DFT results

r2SCAN+rVV10 run on PmTbIn2Te4 (space group P2/m) finished: band center ε_5s − E_F of occupied Te states = -11.89 eV, Te 5p PDOS per atom integrated over occupied states = 4.5, band center ε_5p − E_F of occupied Te states = -3.44 eV
r2SCAN+rVV10 run on Na₂CeSc₂Se₆ (space group C2/m) finished: effective hole mass parallel to a = 0.66 mₑ, hole effective mass along the b axis = 1.0 mₑ, effective hole mass along the ab-plane normal = 6.9 mₑ